First-principles data

According to r²SCAN+rVV10, the reaction WF5* → WF4* + F* (further dissociation; following WF6 → WF5* + F*; the grafted W is bonded to three Rh of the surface) on bare Rh(111) (0.99 nm² cell) (remark: not checked against measurements; r2SCAN+rVV10's magnetism here may be an artefact) has a reaction energy of 0.08 eV.

At the one-shot HSE06 on r²SCAN+rVV10 orbitals and geometries level, a free-standing (100) film of 6 cation layers cut from polar orthorhombic (Pca21) ZrO2 (polar axis c, with 1 HCl taken up on each face per 26 Å² cell) (remark: not checked against measurements; the bare film is only metastable) shows an energy change from the bare film (per HCl taken up, negative if favorable) of -1.350 eV.

At the PBEsol level, the band of the umbrella of CH3 bonded to Ga (2 modes per cell) at the reacting site after the step GaMe3 → GaMe2* + Me* on clean (111) surface of iridium (cell covering 1.0 square nanometres) (remark: such values missed their lab check in r2SCAN+rVV10; the product may have lower forms) shows a harmonic wavenumber (intensity-weighted mean) of 1112 cm-1.

According to LAK on r²SCAN geometries, an In atom (bonded to 6 O; 2.66 Å from the defect) at interstitial H (charge +1; as a hydroxyl; nearest metals In at 2.6 Å, In at 2.7 Å, In at 2.7 Å, Zn at 2.9 Å and Ga at 2.9 Å) in a-In–Ga–Zn–O with cation ratio In:Ga:Zn = 5:1:6 (remark: such values missed their lab check, which had only other elements; a learned potential made the glass; includes a lasting rearrangement of the glass) has a quadrupole coupling C_Q of ¹¹⁵In of 282 MHz.

According to DD-RSH-CAM, N on Se's site in MgZn7Se8 [F-43m] (an ordered alloy, on the 16e site with 3 Zn + 1 Mg neighbours at a mean 2.47 Å) (remark: a lower state may be missing; a charge may not be stable; this method missed its lab check on levels) has a zero phonon line (electron capture at charge 0) of 2.80 eV, a relaxation energy (electron capture at charge 0) of 2.14 eV, a mean phonon energy (electron capture at charge 0) of 16 meV, a lower bound on the Huang Rhys factor (electron capture at charge 0) of 136.6 and a classical barrier to nonradiative capture (electron capture at charge 0) of 0.05 eV.

According to HSE06, Tc on Ti's site in tetragonal SrTiO3 [I4/mcm] (net spin 3 μB at charge 0 and 2 μB at charge -1) (remark: depends on the cell's size; may include a distortion of the host itself) has a mass-weighted displacement ΔQ between the charge states (0/-1) of 1.87 amu^½ Å and a largest displacement of an atom between the charge states (0/-1) of 0.09 Å.

At the TASK level, a vacant O site with nitrogen introduced, located close to where amorphous Al2O3 meets the (001) face of bixbyite In2O3 (in the amorphous Al2O3, 1.2 Å away from interface 1) (remark: one site in one model; shallow levels aren't counted; the passivant doesn't stay bonded at the defect; includes a wider rearrangement of the stack; a more oxidized form may be more stable) shows a stable charge with the Fermi level at the VBM of bixbyite In2O3 of 5 e.

According to r2SCAN, H_i point defect near the interface of a-HfO2 on a-SiO2 (amorphous HfO2 layer, 0.1 Å away from interface 1, bonded to 1 oxygen when the charge is +1 and to 1 silicon when it is -1, Fermi level at the top of the valence band of amorphous HfO2, with respect to H2 molecules) (remark: one site in one model; the H stays a proton, with its electrons on the stack's own atoms; not checked against measurements) has a formation energy (charge 0) of 2.20 eV.